Simulation summary

ordered In₀.₆Al₀.₄As(11-20) surface (R3m, rhombohedral), 8.4 Å slab by r2SCAN+rVV10 → ionization potential 5.37 eV
wurtzite InSb(10-10) surface (P6₃mc, hexagonal), 15.9 Å slab by LDA → ionization potential 4.67 eV [observed: InSb (F-43m): ionisation energy = 4.77 eV]
PtSeTe (P-3m1), (11-20) surface, 3.9 Å film by GGA-PBE → ionization potential 4.74 eV
ordered In₀.₇₅Ga₀.₂₅N(010) surface (Cm, monoclinic), 5.2 Å slab by GGA-PBE → ionization potential 5.22 eV